Computed values

Crystal  System  Functional  Remark  Core-level Zr 3d5/2 binding-energy shift (relative to the substrate's own line) [eV]
bare (-111) surface of monoclinic ZrO2  surface Zr atom (bonded to 6 O and H, and to C of the adsorbate; 1.5 Å below the adsorbate-free surface's top heavy atom) beside intact adsorbed Hf(NEtMe)4, surface concentration Γ = 0.75 nm⁻²  PBEsol ΔSCF on r²SCAN+rVV10 geometries  its lab check passed, but had no case like this; less sure, as electrons probably drifted into a level that the hole pulls down; less sure for a transition metal in a compound  -0.12